Computed values

DD-PBE0 on HSE06 geometries gives P substituting for Si neighboring Ti substituting for Si in 4H-carborundum (space group P63mc, hexagonal) (4H polytype, charge 0, spin 1/2, on the quasi-cubic site of Si and the quasi-cubic site of Si, about C1 symmetry, nucleus: Si with 4 C at 1.84 to 1.91 Å, 3.02 Å from the atom with the most spin) (remark: the isotropic part lacks core polarization) a ²⁹Si isotropic hf coupling (Axx + Ayy + Azz)/3 of -37.2 MHz and an A_dip(²⁹Si) (A∥ = A_iso + 2A_dip) of -0.78 MHz.
HSE predicts that Be on Si's site in diamond cubic Si (space group Fd-3m) (charge -1, spin 1/2, about Cs symmetry, nucleus: Si with 4 Si at 2.36 to 2.37 Å, 3.91 Å from the atom with the most spin) (remark: probably depends on the cell's size; the isotropic part lacks core polarization) has a ²⁹Si isotropic hf coupling (Axx + Ayy + Azz)/3 of -6.48 MHz and an A_dip(²⁹Si) (A∥ = A_iso + 2A_dip) of -3.99 MHz.
DD-PBE0 on HSE06 geometries predicts that S substituting for O neighboring an O vacancy defect in alpha-quartz silicon dioxide (charge +1, spin 1/2, about C1 symmetry, nucleus: Si with 2 O at 1.61 to 1.63 Å and 1 S at 2.10 Å, with the most spin) (remark: this charge is never the stable one; the isotropic part lacks core polarization) has a ²⁹Si isotropic hf coupling (Axx + Ayy + Azz)/3 of -1050 MHz and an A_dip(²⁹Si) (A∥ = A_iso + 2A_dip) of -60.8 MHz.
HSE predicts that Cr substituting for Si in disilicon dinitride oxide (Si2N2O) (space group Cmc21, orthorhombic) (charge -1, spin 3/2, about C1 symmetry, nucleus: Si with 1 O at 1.62 Å and 3 N at 1.66 to 1.74 Å, 3.02 Å from the atom with the most spin) (remark: the isotropic part lacks core polarization) has a ²⁹Si isotropic hf coupling (Axx + Ayy + Azz)/3 of -6.63 MHz and an A_dip(²⁹Si) (A∥ = A_iso + 2A_dip) of -0.61 MHz.
r2SCAN on HSE06 geometries gives Fe on Ga's site next to Si on Ga's site in beta-Ga2O3 (space group C2/m) (charge +1, spin 5/2, on the Ga site with 4 O at a mean 1.84 Å and the Ga site with 6 O at a mean 2.00 Å, about Cs symmetry, nucleus: Si with 4 O at 1.65 Å, part of the defect, 3.29 Å from the atom with the most spin) (remark: the isotropic part lacks core polarization) a ²⁹Si isotropic hf coupling (Axx + Ayy + Azz)/3 of -0.81 MHz and an A_dip(²⁹Si) (A∥ = A_iso + 2A_dip) of -0.38 MHz.
r2SCAN on HSE06 geometries predicts that Ti substituting for Hf in hafnium orthosilicate (HfSiO4) (space group I41/amd, tetragonal) (charge -2, spin 1, about Cs symmetry, nucleus: Si with 4 O at 1.60 to 1.64 Å, 3.66 Å from the atom with the most spin, mean of 2 alike) (remark: the isotropic part lacks core polarization) has a ²⁹Si isotropic hf coupling (Axx + Ayy + Azz)/3 of -2.29 MHz and an A_dip(²⁹Si) (A∥ = A_iso + 2A_dip) of 0.29 MHz.
DD-PBE0 on HSE06 geometries gives Tc substituting for Si in β-trisilicon tetranitride (charge +1, spin 1, about Cs symmetry, nucleus: Si with 4 N at 1.72 to 1.76 Å, 3.23 Å from the atom with the most spin, mean of 2 alike) (remark: the isotropic part lacks core polarization) a ²⁹Si isotropic hf coupling (Axx + Ayy + Azz)/3 of -9.71 MHz and an A_dip(²⁹Si) (A∥ = A_iso + 2A_dip) of -1.20 MHz.
r2SCAN on HSE06 geometries predicts that Ge on Zr's site next to Si on Zr's site in monoclinic ZrO2 (space group P21/c) (charge +1, spin 1/2, about C1 symmetry, nucleus: Si with 4 O at 1.64 to 1.68 Å, part of the defect, 2.84 Å from the atom with the most spin) (remark: the isotropic part lacks core polarization) has a ²⁹Si isotropic hf coupling (Axx + Ayy + Azz)/3 of 19.4 MHz and an A_dip(²⁹Si) (A∥ = A_iso + 2A_dip) of 0.66 MHz.